romarchite (tin(II) oxide), gold interstitial (Au_i), each chemical potential set to the energy per atom of the pure element; DFT-HSE06 (remark: an unsure finite-size correction; a lower state may be missing; not checked against measurements); formation energy with the Fermi level at midgap: 2.14 eV; favoured charge state with the Fermi energy at the middle of the band gap: 1 e; defect formation energy ΔH_D,q (q = +1, E_F = E_V): 1.97 eV